Computed values

At the r2SCAN level, CaNiGeH (P4/nmm) (+0.5% biaxial strain in the (100) plane) shows a density of states within about 0.2 eV of the Fermi level of 0.333 states/eV per atom.
According to PBE, zinc-blende ZnS (F-43m) has a calculated smallest direct gap of 2.214 eV. Measurements on it find a band gap of 3.6 eV (sphalerite, at Γ).
According to r²SCAN+rVV10, NaSb2NbO6 (P4mm) has a calculated band gap of 0.9 eV.
According to SevenNet-0 (machine-learned potential), Fe2NF2Cl (Pmmm) (remark: not the ground state) has a shear modulus (Hill average) of 31.99 GPa, a Young's modulus (Hill average) of 82.94 GPa, a Poisson's ratio (Hill average) of 0.296, a longitudinal speed of sound in a polycrystal of 5.205 km/s, a transverse speed of sound in a polycrystal of 2.801 km/s and an elastic Debye temperature of 390.9 K.
At the PET-MAD-S 1.6 (machine-learned potential) level, B1 ScN shows a formation energy of -2.2 eV per atom. In the lab, it shows a formation enthalpy of -75 kcal/mol (298 K).
According to PBEsol, rock-salt GeSe (Fm-3m) has a longitudinal speed of sound in a polycrystal of 4.761 km/s, a transverse speed of sound in a polycrystal of 2.910 km/s and an elastic Debye temperature of 344.0 K.
At the PBEsol level, In2GaAlS6 (Cm) shows a shortest distance from In to its first shell of neighbours of 2.485 Å and a longest distance from In to its first shell of neighbours of 2.957 Å.
According to LAK, AsAl3N4 (P-43m) has a volume of 12 Å³ per atom.
According to HSE06, Bi5SbSe3Te3 (P3m1) has a calculated band gap of 0.0 eV.
At the PBE level, H4AsF (P63mc) shows a calculated smallest direct gap of 4.932 eV.
At the PBE+U level, CoMnNiO4 (Imma) shows a net magnetic moment of 0.3 μB per atom.
At the LDA level, ReMoSSe3 (P3m1) (remark: doubtful: it includes the strain energy of another functional's geometry) shows a formation energy of -0.5 eV per atom.